Simulation summary

Calculations on a v(O)-Ca(Ga) pair in monoclinic Ga2O3 (charge +3, spin 1, on the Ga site with 4 O at a mean 1.84 Å and the O site with 3 Ga at a mean 1.91 Å, about C1 symmetry, nucleus: Ca with 5 O at 2.09 to 2.50 Å, part of the defect, 2.37 Å from the atom with the most spin) with HSE06 yield an eQV_zz/h for ⁴³Ca of 2.43 MHz, an EFG asymmetry parameter η of 0.29, a site spin magnetisation (Voronoi-cell integration) of -0.007 electrons, an atomic s spin population ρs (PAW sphere) of -0.003 electrons, a p contribution to the site's PAW-sphere spin magnetisation of -0.001 electrons and a d contribution to the site's PAW-sphere spin magnetisation of -0.005 electrons.

With r2SCAN on HSE06 geometries, we obtain for Ca(Al) in α-Al2O3 in R-3c (charge +1, spin 1, about C1 symmetry, nucleus: Ca with 6 O at 2.08 to 2.29 Å, part of the defect, 4.08 Å from the atom with the most spin) an eQV_zz/h for ⁴³Ca of 4.34 MHz and a site spin magnetisation (Voronoi-cell integration) of 0.026 electrons.